Computed values

Crystal & Space group & Case & Method & Remark & Conduction-band effective mass [m0] & measured \\
\hline
monoclinic ordered Rb0.4Na0.6Br & C2/m & uniaxial [001] strain of +1% & PBEsol & - & 0.34 & - \\
trigonal RbPtO6I & P312 & - & TM & doubtful & 2.07 & - \\
triclinic BaSrCaPbSe4 & P1 & - & r2SCAN & - & 0.46 & - \\
monoclinic CH6N4O4 & P2_1/c & pressurized to 8 GPa & PBEsol+D3 & - & 2.73 & - \\
PbGe4O9 & C2 & +3.6% uniaxial strain along [100], other dimensions held & OFR2 & - & 1.43 & - \\
21R-SiC & R3m & +6.75% shear strain between [1-100] and [0001] & r2SCAN & doubtful & 0.45 & unstrained SiC (phase not stated): electron mass = 0.6 m_e \\
monoclinic ZrO2 & P21/c & +4.5% shear strain between [100] and [010] & HLE17 & - & 2.28 & - \\
Ge5Si2 & R3m & at 1.5 GPa & GFN1-xTB (tight binding) & doubtful: the gap is so narrow that the bands may be inverted & 0.27 & - \\
monoclinic LiCdBr3 & C2/m & - & rev-vdW-DF2 & - & 0.36 & - \\
wurtz-kesterite Ag2ZnSiS4 & - & - & N12 & - & 0.23 & - \\
hexagonal ScAl3C3 & P6_3/mmc & - & r²SCAN+rVV10 & doubtful: the gap is so narrow that the bands may be inverted & 0.38 & - \\
rhombohedral CBrAs & R3m & (0001)-plane biaxial strain: -1% & LDA & doubtful & 0.76 & - \\